When AgHf2N3 in R-3m is calculated with PET-OMAD-S (machine-learned potential) (remark: without LO-TO splitting), the top zone-centre optical mode is 689 cm⁻¹. We ran PET-OMat-S+D3(BJ) (machine-learned potential) on BiSbSeTe2 in R3m (remark: without LO-TO splitting) and found that its top zone-centre optical mode is 172 cm⁻¹. We ran PET-OMat-S+D3(BJ) (machine-learned potential) on GaIn3Se3S in Pm, #6 (remark: without LO-TO splitting) and found that its top zone-centre optical mode is 282 cm⁻¹. When PdCoFe2 in P4/mmm, #123 is calculated with PBEsol (remark: without LO-TO splitting), the top zone-centre optical mode is 264 cm⁻¹. When LuLaO3 in P3m1, #156 is calculated with PBE (remark: without LO-TO splitting), the top zone-centre optical mode is 512 cm⁻¹. When SnMg2Br6 in C2/m, #12 is calculated with PET-OMat-S+D3(BJ) (machine-learned potential) (remark: without LO-TO splitting), the top zone-centre optical mode is 286 cm⁻¹. When IrCo4 in C2/m is calculated with SevenNet-l3i5 (machine-learned potential) (remark: without LO-TO splitting), the top zone-centre optical mode is 309 cm⁻¹. We ran PET-OMAD-S (machine-learned potential) on Sn2ZnPt in P-3m1, #164 (remark: without LO-TO splitting) and found that its top zone-centre optical mode is 225 cm⁻¹. When Ga3Al2As4Sb in R3m is calculated with PET-MAD-S 1.6 (machine-learned potential) (remark: without LO-TO splitting), the top zone-centre optical mode is 372 cm⁻¹. We ran SevenNet-0 (machine-learned potential) on PtCo2Fe3 in P4/mmm, #123 (remark: without LO-TO splitting) and found that its top zone-centre optical mode is 270 cm⁻¹. We ran r2SCAN+rVV10 on a 2D form of graphite (C) in P6_3/mmc, #194 (3 layers) (remark: without LO-TO splitting) and found that its top zone-centre optical mode is 1601 cm⁻¹. We ran LDA on SnZrSe4 in P2/m, #10 (remark: without LO-TO splitting) and found that its top zone-centre optical mode is 249 cm⁻¹. We ran MACE-MPA-0 (machine-learned potential) on CrPtSb2 in P-3m1, #164 (remark: without LO-TO splitting) and found that its top zone-centre optical mode is 179 cm⁻¹. When TiIn2MgN4 in P-6m2, #187 is calculated with PET-OMat-S (machine-learned potential) (remark: without LO-TO splitting), the top zone-centre optical mode is 557 cm⁻¹. When ZrHfN2 in P-6m2, #187 is calculated with SevenNet-l3i5 (machine-learned potential) (remark: without LO-TO splitting), the top zone-centre optical mode is 701 cm⁻¹. When Sn8CuAu in C222, #21 is calculated with PBEsol (remark: without LO-TO splitting), the top zone-centre optical mode is 156 cm⁻¹.